{"formula": "CaPd2Cd intermetallic", "sg": "Cmcm", "xc": "r2SCAN", "shear modulus [GPa]": 15, "Young modulus [GPa]": 41}
{"formula": "CeIrSi (cerium iridium silicide)", "sg": "P2_13", "xc": "PBE", "highest magnetic moment on any atom [μ_B]": 0.67, "μ_0M_s [T]": 0.13, "absolute spin polarisation at the Fermi level [%]": 84, "E(lowest non-FM order) − E(FM) [meV per magnetic atom]": 11}